DFT results

r2SCAN predicts that an O atom (bonded to 1 In, 2 Ga and 1 Zn; 3.48 Å from the defect) at interstitial H (charge +1; as a hydroxyl; nearest metals Zn at 2.5 Å, In at 2.6 Å, Ga at 3.0 Å, In at 3.0 Å and In at 3.2 Å) in amorphous InGaZnO4 (remark: such values missed their lab check; a learned potential made the glass; includes a lasting rearrangement of the glass) has a C_Q(¹⁷O) of 2.89 MHz and an EFG asymmetry parameter η of 0.87.
RPBE//r2SCAN+rVV10 gives β-Si3N4(0001) with 6.0 NH2 and 6.0 NH per nm², after Cl-for-NH2 exchange at 0.7 per nm² (surface unit cell of 1.50 nm²) a surface-modification-induced change in vacuum level relative to the electrostatic potential at the slab center of 0.27 eV.
one-shot HSE06 on r2SCAN+rVV10 orbitals and geometries predicts that a free-standing (100) film of 6 cation layers cut from monoclinic (P21/c) Hf0.5Zr0.5O2 (Hf and Zr in alternate planes, with 2 H2O taken up on each face per 27 Å² cell) (remark: not checked against measurements; sensitive to the arrangement of H; the k-mesh can miss a band edge) has an electron affinity measured from the bulk EC to the mean of the two surface vacuum levels of 2.04 eV.
r2SCAN + spin-orbit coupling gives Ti2AlC MAX phase (remark: not checked against measurements) a ballistic conductance per unit area across the (0001) plane of 0.182 ×10¹⁵ S/m², a ballistic conductance per unit area across the (10-10) plane of 0.542 ×10¹⁵ S/m², a ballistic conductance per unit area across the (11-20) plane of 0.521 ×10¹⁵ S/m², a ballistic conductance per unit area across the (10-11) plane of 0.538 ×10¹⁵ S/m² and a ballistic conductance per area, mean over all planes of 0.453 ×10¹⁵ S/m².
harmonic transition-state theory on optB88-vdW//rev-vdW-DF2 gives bond scission in adsorbed C2H4 to give 2 CH2* on the N/Ti-terminated surface of TiN(100) (remark: the same calculation in rev-vdW-DF2 missed its lab check on barriers) a log₁₀ of the forward rate constant kf (s⁻¹) at 200 °C of -14.1, a log₁₀ of the forward rate constant kf (s⁻¹) at 300 °C of -9.5, a log₁₀ of the forward rate constant kf (s⁻¹) at 400 °C of -6.3, a log10 of the reverse rate coefficient in s⁻¹ per surface site at 300 °C, for unit coverages of the reacting species of 8.5 and a reactive sticking coefficient at 300 °C (log10) of -20.9.
HSE06 gives the P21/c monoclinic phase of ZrO2 with Ba dopants at 6.25% of cation sites and charge-neutralizing O vacancies at 3.12% of sites (fully relaxed, single Zr30Ba2O62 SQS) (remark: not checked against measurements) a theoretical energy band gap (counting any defect levels) of 5.28 eV.
PBE0-D3(BJ)//ωB97X-D3(BJ) predicts that OH⁻ formation from gaseous VO2(OH) by electron-induced ion-pair dissociation, leaving VO2⁺ (remark: not checked against measurements) has a thermochemical threshold at 0 K of 11.63 eV.
r2SCAN+rVV10 gives the reaction P(SiH3)3(g) → P(SiH3)2* + SiH3* (dissociative adsorption) at the two atoms of one dimer (bare Si and bare Si) on otherwise H-covered Si(001) with a (2×1) reconstruction (surface cell area 2.36 nm²) a product-state bond length of the newly formed P–Si bond of 2.28 Å and a d_Si-Si (new bond, final state) of 2.34 Å.